gaseous ZrCl3(NEtMe)⁻ (doublet, anion of: trichloro(ethylmethylamido)zirconium) was studied in ωB97X-D3(BJ), where its Hirshfeld charge on the Zr atom equals 0.36 e, its least positive Hirshfeld charge on one Cl atom equals -0.37 e, its most positive Hirshfeld charge on one Cl atom equals -0.36 e, its Hirshfeld charge on the ethylmethylamido ligand equals -0.27 e, its Hirshfeld spin population on the Zr atom equals 0.81 and its Hirshfeld spin population on each Cl atom equals 0.04.
Within ωB97X-D3(BJ), gaseous Zr(CH2Ph)Cl3 (name: (benzyl)trichlorozirconium) is found to have a Hirshfeld charge on the Zr atom of 0.57 e, a Hirshfeld charge on the benzyl ligand of 0.04 e, a least positive Hirshfeld charge on one Cl atom of -0.24 e and a most positive Hirshfeld charge on one Cl atom of -0.19 e.
Within ωB97X-D3(BJ), gaseous ZrCp(NMe2) (name: (cyclopentadienyl)(dimethylamido)zirconium) is found to have a Hirshfeld charge on the Zr atom of 0.32 e, a Hirshfeld charge on the cyclopentadienyl ligand of -0.14 e, a Hirshfeld charge on the dimethylamido ligand of -0.18 e, a Hirshfeld spin population on the Zr atom of 1.67, a Hirshfeld spin population on the cyclopentadienyl ligand of 0.24 and a Hirshfeld spin population on the dimethylamido ligand of 0.10.
gaseous Zr(NH2)3(NMe2) (name: triamido(dimethylamido)zirconium) was studied in ωB97X-D3(BJ), where its Hirshfeld charge on the Zr atom equals 0.73 e, its Hirshfeld charge on each amido ligand equals -0.20 e and its Hirshfeld charge on the dimethylamido ligand equals -0.13 e.
gaseous ZrBr2⁻ (doublet, anion of: zirconium dibromide) was studied in ωB97X-D3(BJ) (remark: a ground state's spin is unsure), where its Hirshfeld charge on the Zr atom equals -0.26 e, its Hirshfeld charge on each Br atom equals -0.37 e, its Hirshfeld spin population on the Zr atom equals 0.99 and its Hirshfeld spin population on each Br atom equals 0.01.
Within ωB97X-D3(BJ), gaseous ZrCpMe⁺ (doublet, cation of: (cyclopentadienyl)(methyl)zirconium) is found to have a Hirshfeld charge on the Zr atom of 0.85 e, a Hirshfeld charge on the cyclopentadienyl ligand of 0.22 e, a Hirshfeld charge on the methyl ligand of -0.08 e, a Hirshfeld spin population on the Zr atom of 0.88, a Hirshfeld spin population on the cyclopentadienyl ligand of 0.10 and a Hirshfeld spin population on the methyl ligand of 0.01.
gaseous Zr(NEtMe)⁺ (triplet, rearranged, cation of: (ethylmethylamido)zirconium) was studied in ωB97X-D3(BJ), where its Hirshfeld charge on the Zr atom equals 0.83 e and its Hirshfeld spin population on the Zr atom equals 1.92.
Within ωB97X-D3(BJ), gaseous Zr(NCO)4⁻ (doublet, anion of: tetrakis(isocyanato)zirconium) is found to have a Hirshfeld charge on the Zr atom of 0.75 e, a Hirshfeld charge on each isocyanato ligand of -0.44 e, a Hirshfeld spin population on the Zr atom of 0.79 and a Hirshfeld spin population on each isocyanato ligand of 0.05.
gaseous ZrEt4⁻ (doublet, anion of: tetraethylzirconium) was studied in ωB97X-D3(BJ), where its Hirshfeld charge on the Zr atom equals 0.50 e, its Hirshfeld charge on each ethyl ligand equals -0.37 e, its Hirshfeld spin population on the Zr atom equals 0.78 and its Hirshfeld spin population on each ethyl ligand equals 0.05.
gaseous ZrCl(OEt)⁻ (doublet, anion of: chloro(ethoxo)zirconium) was studied in ωB97X-D3(BJ), where its Hirshfeld charge on the Zr atom equals -0.21 e, its Hirshfeld charge on the Cl atom equals -0.41 e, its Hirshfeld charge on the ethoxo ligand equals -0.38 e, its Hirshfeld spin population on the Zr atom equals 1.00, its Hirshfeld spin population on the Cl atom equals 0.01 and its Hirshfeld spin population on the ethoxo ligand equals 0.00.
gaseous Zr(vinyl)(OMe)3⁺ (doublet, cation of: trimethoxo(vinyl)zirconium) was studied in ωB97X-D3(BJ), where its Hirshfeld charge on the Zr atom equals 0.91 e, its Hirshfeld charge on the vinyl ligand equals 0.41 e, its Hirshfeld charge on each methoxo ligand equals -0.10 e, its Hirshfeld spin population on the Zr atom equals 0.07, its Hirshfeld spin population on the vinyl ligand equals 0.90 and its Hirshfeld spin population on each methoxo ligand equals 0.
Within ωB97X-D3(BJ), gaseous ZrF2(NH2)⁻ (singlet, anion of: amidodifluorozirconium) is found to have a Hirshfeld charge on the Zr atom of 0.00 e, a Hirshfeld charge on each F atom of -0.35 e and a Hirshfeld charge on the amido ligand of -0.30 e.
gaseous ZrBr3⁺ (singlet, cation of: zirconium tribromide) was studied in ωB97X-D3(BJ), where its Hirshfeld charge on the Zr atom equals 0.90 e and its Hirshfeld charge on each Br atom equals 0.03 e.
gaseous ZrCl2(OMe)2⁻ (doublet, anion of: dichlorodimethoxozirconium) was studied in ωB97X-D3(BJ), where its Hirshfeld charge on the Zr atom equals 0.44 e, its Hirshfeld charge on each Cl atom equals -0.38 e, its Hirshfeld charge on each methoxo ligand equals -0.34 e, its Hirshfeld spin population on the Zr atom equals 0.87, its Hirshfeld spin population on each Cl atom equals 0.03 and its Hirshfeld spin population on each methoxo ligand equals 0.04.
Within ωB97X-D3(BJ), gaseous Zr(NH2)3⁺ (singlet, cation of: triamidozirconium) is found to have a Hirshfeld charge on the Zr atom of 1.13 e and a Hirshfeld charge on each amido ligand of -0.04 e.
gaseous Zr(SiMe3)Cl3⁺ (doublet, cation of: trichloro(trimethylsilyl)zirconium) was studied in ωB97X-D3(BJ), where its Hirshfeld charge on the Zr atom equals 0.70 e, its Hirshfeld charge on the trimethylsilyl ligand equals 0.57 e, its Hirshfeld charge on each Cl atom equals -0.09 e, its Hirshfeld spin population on the Zr atom equals 0.48, its Hirshfeld spin population on the trimethylsilyl ligand equals 0.51 and its Hirshfeld spin population on each Cl atom equals 0.00.
Within ωB97X-D3(BJ), gaseous Zr(vinyl)4 (name: tetravinylzirconium) is found to have a Hirshfeld charge on the Zr atom of 0.58 e and a Hirshfeld charge on each vinyl ligand of -0.14 e.
Within ωB97X-D3(BJ), gaseous ZrCl2(NMe2)⁺ (singlet, cation of: dichloro(dimethylamido)zirconium) is found to have a Hirshfeld charge on the Zr atom of 1.02 e, a Hirshfeld charge on each Cl atom of -0.09 e and a Hirshfeld charge on the dimethylamido ligand of 0.15 e.